Computed values

Task: estimate the r²SCAN+rVV10 result for a Ti2AlN(0001) (P63/mmc)/AlAs(110) (F-43m) stack, lattice match 3.
Answer: shortest film–substrate distance 2.44 angstrom and interfacial dipole energy 0.543 eV

Q: What does r²SCAN+rVV10 give for a RuAl(100) (Pm-3m)/Cu2ZnGeTe4(001) (I-4) stack (remark: this method failed a lab check: work of separation)?
A: The work of separation is 3.91 J/m².

Task: estimate the r²SCAN+rVV10 result for a Cu(110) (Fm-3m)/As2Se3(010) (P21/c) stack (remark: this method failed a lab check: work of separation).
Answer: work of separation 1.34 J/m²

Q: What does r²SCAN+rVV10 with HSE06 band edges give for an InP(110) (F-43m)/Ba2ZnO3(001) (C2/c) junction, lattice match 3?
A: The valence band offset ΔE_v (positive if lower in Ba2ZnO3) is 1.46 eV and the conduction band offset ΔE_c (positive if lower in Ba2ZnO3) is -1.63 eV.

Q: What does r²SCAN+rVV10 with HSE06 band edges give for an InN(10-10) (P63mc)/La2O3(01-11) (P-3m1) junction, lattice match 3?
A: The valence band offset ΔE_v (positive if lower in La2O3) is 0.971 eV and the conduction band offset ΔE_c (positive if lower in La2O3) is -3.62 eV.

Q: What does r²SCAN+rVV10 give for a CaNb2O6(100) (Pbcn)/TiO2(101) (I41/amd) stack?
A: The work of separation is 0.562 J/m², the shortest film–substrate distance is 2.25 angstrom and the interfacial dipole energy is -1.59 eV.

Task: estimate the DFT-r2SCAN result for orthorhombic ScPt2Si (space group Cmcm).
Answer: total magnetic moment per atom 0.0 μ_B/atom

Task: estimate the r²SCAN+rVV10 result for Im-3m K(110) on P63/m LaBr3(10-10) (remark: this method failed a lab check: work of separation).
Answer: work of separation 0.375 J/m²

Task: estimate the DFT-r2SCAN result for hexagonal Zr3InC2 (space group P63/mmc).
Answer: G 104 GPa and E 252 GPa

Task: estimate the r²SCAN+rVV10 result for a BaSnO3(100) (Pm-3m)/MgO(100) (Fm-3m) stack.
Answer: work of separation 2.42 J/m², shortest film–substrate distance 2.11 angstrom and interfacial dipole energy 0.515 eV

Task: estimate the r²SCAN+rVV10 result for W-terminated WC(0001) (tungsten carbide type) covered by Zn(0001).
Answer: work of separation 2.95 J/m², work of adhesion (capped at twice the metal surface energy) 1.15 J/m², Young's contact angle 0 degrees and equilibrium interfacial distance d_0 2.26 angstrom

Task: estimate the HSE06 + spin-orbit coupling result for Ge0.90625Sn0.09375/Ge on Ge(001).
Answer: conduction band offset ΔE_c (positive if lower in Ge0.90625Sn0.09375) 0.0599 eV, valence band offset ΔE_v (positive if lower in Ge) 0.197 eV, calculated band gap of Ge0.90625Sn0.09375 0.459 eV and calculated band gap of Ge 0.716 eV